DFT results

Crystal, Symmetry, Theory, Result
monoclinic LaAlTaNbO8, P2, HSE06 hybrid DFT, average distance between Ta and its 4 nearest neighbours 1.966 Å; average distance between Nb and its 4 nearest neighbours 1.876 Å
monoclinic Ta2Si3C5, Cm, r2SCAN meta-GGA, average distance between Ta and its 4 nearest neighbours 2.090 Å